First-principles data

Crystal & Symmetry & System & Functional & Density of states within about 0.4 eV of the Fermi energy [states/eV per atom] \\
\hline
Pd3Te4 & I41/amd & Cu substituting for Pd (4-fold site), 1 in 12 & PBEsol & 0.549 \\